First-principles data

DFT (r2SCAN) gives MgPtZn11 (C2/m) a mean Bader basin volume (Mg) of 7.0 Å³, a mean Bader basin volume (Pt) of 22.4 Å³ and a mean Bader basin volume (Zn) of 15.1 Å³. DFT (r2SCAN) predicts that GdYO3 (Pnma) has a mean Bader basin volume (Y) of 13.4 Å³, a mean Bader basin volume (Gd) of 14.3 Å³ and a mean Bader basin volume (O) of 15.1 Å³. DFT (r2SCAN) gives Pd4Au2Ga (P1) a mean Bader basin volume (Pd) of 15.7 Å³, a mean Bader basin volume (Au) of 17.7 Å³ and a mean Bader basin volume (Ga) of 11.6 Å³. DFT (r2SCAN) predicts that Sm3CoAlS7 (P63) has a mean Bader basin volume (Sm) of 17.5 Å³, a mean Bader basin volume (Co) of 10.7 Å³, a mean Bader basin volume (Al) of 4.9 Å³ and a mean Bader basin volume (S) of 26.7 Å³. r2SCAN+rVV10 predicts that C14H13N3O4S (P-1) has a mean Bader basin volume (C) of 10.5 Å³, a mean Bader basin volume (H) of 6.0 Å³, a mean Bader basin volume (O) of 16.3 Å³, a mean Bader basin volume (N) of 10.8 Å³ and a mean Bader basin volume (S) of 5.7 Å³. DFT (r2SCAN) gives Y3Rh2AgIn3 (P-62m) a mean Bader basin volume (Y) of 15.9 Å³, a mean Bader basin volume (Rh) of 26.9 Å³, a mean Bader basin volume (Ag) of 22.5 Å³ and a mean Bader basin volume (In) of 24.0 Å³. DFT (r2SCAN) predicts that Y2MgInN (P4/mmm) has a mean Bader basin volume (Y) of 16.4 Å³, a mean Bader basin volume (Mg) of 6.8 Å³, a mean Bader basin volume (In) of 44.5 Å³ and a mean Bader basin volume (N) of 18.1 Å³. DFT (r2SCAN) gives K2Li2ZrS4 (C2/m) a mean Bader basin volume (K) of 21.1 Å³, a mean Bader basin volume (Li) of 3.3 Å³, a mean Bader basin volume (Zr) of 12.8 Å³ and a mean Bader basin volume (S) of 33.2 Å³. r2SCAN+rVV10 predicts that La3Y2Bi3 (P63/mcm) has a mean Bader basin volume (La) of 29.1 Å³, a mean Bader basin volume (Y) of 20.2 Å³ and a mean Bader basin volume (Bi) of 41.8 Å³. r2SCAN+rVV10 gives Tl3Ac2PuS6 (C2/m) a mean Bader basin volume (Tl) of 31.8 Å³, a mean Bader basin volume (Ac) of 24.8 Å³, a mean Bader basin volume (Pu) of 20.9 Å³ and a mean Bader basin volume (S) of 31.3 Å³. DFT (r2SCAN) predicts that CsAgGeF6 (P312) has a mean Bader basin volume (Cs) of 38.0 Å³, a mean Bader basin volume (Ag) of 22.1 Å³, a mean Bader basin volume (Ge) of 5.5 Å³ and a mean Bader basin volume (F) of 15.9 Å³. DFT (r2SCAN) predicts that brookite (titanium(IV) oxide) has a mean Bader basin volume (Ti) of 6.9 Å³ and a mean Bader basin volume (O) of 12.6 Å³. DFT (r2SCAN) gives Sc6ZnP2 (P-62m) a mean Bader basin volume (Sc) of 13.9 Å³, a mean Bader basin volume (Zn) of 32.3 Å³ and a mean Bader basin volume (P) of 30.6 Å³. r2SCAN+U gives KCrF6 (R-3) a mean Bader basin volume (K) of 18.9 Å³, a mean Bader basin volume (Cr) of 5.7 Å³ and a mean Bader basin volume (F) of 14.2 Å³. DFT (r2SCAN) gives NaSr2GaP3 (C2/m) a mean Bader basin volume (Na) of 9.9 Å³, a mean Bader basin volume (Sr) of 19.7 Å³, a mean Bader basin volume (Ga) of 14.6 Å³ and a mean Bader basin volume (P) of 34.7 Å³. DFT (r2SCAN) gives Pd2SnSe3 (P-3m1) a mean Bader basin volume (Pd) of 17.6 Å³, a mean Bader basin volume (Sn) of 21.8 Å³ and a mean Bader basin volume (Se) of 23.5 Å³. DFT (r2SCAN) predicts that Ti3PtO (I4/mcm) has a mean Bader basin volume (Ti) of 10.1 Å³, a mean Bader basin volume (Pt) of 28.1 Å³ and a mean Bader basin volume (O) of 9.5 Å³. DFT (r2SCAN) predicts that ScRuIrGa (F-43m) has a mean Bader basin volume (Sc) of 9.0 Å³, a mean Bader basin volume (Ru) of 17.8 Å³, a mean Bader basin volume (Ir) of 21.0 Å³ and a mean Bader basin volume (Ga) of 11.9 Å³. r2SCAN+rVV10 predicts that Bi2SnSe4 (Cmcm) has a mean Bader basin volume (Bi) of 23.5 Å³, a mean Bader basin volume (Sn) of 25.3 Å³ and a mean Bader basin volume (Se) of 32.0 Å³. r2SCAN+rVV10 gives HgIn2PaI6 (R3) a mean Bader basin volume (Hg) of 45.9 Å³, a mean Bader basin volume (In) of 31.1 Å³, a mean Bader basin volume (Pa) of 22.4 Å³ and a mean Bader basin volume (I) of 52.0 Å³. r2SCAN+rVV10 predicts that NaScTe4 (P4/nbm) has a mean Bader basin volume (Na) of 10.1 Å³, a mean Bader basin volume (Sc) of 12.1 Å³ and a mean Bader basin volume (Te) of 37.5 Å³. DFT (r2SCAN) gives Sc4Ru2GaSn (R-3m) a mean Bader basin volume (Sc) of 10.9 Å³, a mean Bader basin volume (Ru) of 26.6 Å³, a mean Bader basin volume (Ga) of 22.0 Å³ and a mean Bader basin volume (Sn) of 26.6 Å³. r2SCAN+U gives WO(AsO4) (C2/c) a mean Bader basin volume (W) of 9.7 Å³, a mean Bader basin volume (As) of 7.6 Å³ and a mean Bader basin volume (O) of 14.9 Å³. DFT (r2SCAN) predicts that Ta6MoMn5 (Cmmm) has a mean Bader basin volume (Ta) of 14.7 Å³, a mean Bader basin volume (Mo) of 16.9 Å³ and a mean Bader basin volume (Mn) of 13.9 Å³. DFT (r2SCAN) gives TiRhIn (P4/mmm) a mean Bader basin volume (Ti) of 11.1 Å³, a mean Bader basin volume (Rh) of 19.4 Å³ and a mean Bader basin volume (In) of 20.3 Å³. DFT (r2SCAN) gives CaPt5Ga2 (Immm) a mean Bader basin volume (Ca) of 13.4 Å³, a mean Bader basin volume (Pt) of 20.3 Å³ and a mean Bader basin volume (Ga) of 11.7 Å³. r2SCAN+rVV10 gives SrAu2S2 (I41/amd) a mean Bader basin volume (Sr) of 18.7 Å³, a mean Bader basin volume (Au) of 25.2 Å³ and a mean Bader basin volume (S) of 24.7 Å³. DFT (r2SCAN) gives V5B2Sb (I4/mcm) a mean Bader basin volume (V) of 10.6 Å³, a mean Bader basin volume (B) of 10.9 Å³ and a mean Bader basin volume (Sb) of 23.6 Å³. DFT (r2SCAN) predicts that Sc3Sn2 (P4/mbm) has a mean Bader basin volume (Sc) of 15.1 Å³ and a mean Bader basin volume (Sn) of 37.0 Å³. DFT (r2SCAN) gives SrMg3SnN4 (I41/a) a mean Bader basin volume (Sr) of 17.4 Å³, a mean Bader basin volume (Mg) of 5.3 Å³, a mean Bader basin volume (Sn) of 14.7 Å³ and a mean Bader basin volume (N) of 19.6 Å³. DFT (r2SCAN) gives Sc5Co2Pt (I4/mcm) a mean Bader basin volume (Sc) of 12.5 Å³, a mean Bader basin volume (Co) of 23.8 Å³ and a mean Bader basin volume (Pt) of 39.1 Å³. DFT (r2SCAN) gives SrLa3Al2 (Pmc21) a mean Bader basin volume (Sr) of 22.3 Å³, a mean Bader basin volume (La) of 29.2 Å³ and a mean Bader basin volume (Al) of 40.3 Å³.